* Lu4AsP3 (Pm-3m): PBEsol (remark: without LO-TO splitting) highest zone-center phonon frequency 287 cm-1
* Hf4NiPd7Al4 (P-43m): r²SCAN density of states within about 0.4 eV of the Fermi level 0.536 states/eV per atom
* V6MnRu (P4/mmm): MS-PBEl density of states within about 0.2 eV of the Fermi level 0.814 states/eV per atom
* BaSb5O8 (P4/m): r2SCAN+D3(BJ) computed band gap 0.00 eV
* TiNb3CN3 (R3m), -4.5% biaxial strain in the (10-10) plane, other dimensions held: MVS density of states within about 0.2 eV of the Fermi level 0.337 states/eV per atom
* Sr2NiO4 (I4/mmm), no spin: PBEsol density of states within about 0.4 eV of the Fermi level 1.131 states/eV per atom, energy relative to the ferromagnetic start 11.36 meV per Ni atom
* Mo2WIr3AlGe2 (Pm): r²SCAN mean distance from the Ir site to its first shell of neighbours 2.720 Å
* Mg2Cd2ZnSe5 (P1), on the lattice of Mg2Cd2ZnS5: B1WC computed band gap 2.80 eV
* MoSSe (Cm): r2SCAN+D3(BJ) lattice constant a 12.84 Å, lattice constant b 3.238 Å, lattice constant c 9.767 Å, density 5.969 g/cm³, mean distance to the nearest neighbour 2.439 Å, β of the conventional cell 121.7 °
* Al2Ti2O7 (C2/m): r²SCAN (remark: doubtful) volume 11.4 Å³/atom
* ThNI, sheet: PBEsol+U electron affinity 3.30 eV
* MgRh4CoGa2 (P4/mmm), +1.2% shear strain between [001] and [110]: PBEsol density of states within about 0.2 eV of the Fermi level 0.783 states/eV per atom, spin polarisation near the Fermi level -59.37 %, largest spin moment on one atom 1.969 μB, energy relative to the unstrained cell 0.608 meV/atom, shear stress 1.339 GPa
* Ga5AlN3As3 (P3m1): PET-OMAD-S (machine-learned potential) (remark: without LO-TO splitting) highest zone-center phonon frequency 686 cm-1
* CsPF4 (C2): SCAN mean electron effective mass 1.33 m_e
* ZnTiCl6 (Fm-3m): PBEsol+U volume 26.1 Å³/atom
* MgPd5Al4 (P4/mmm), -1% biaxial strain in the (100) plane: HSE06 computed band gap 0.00 eV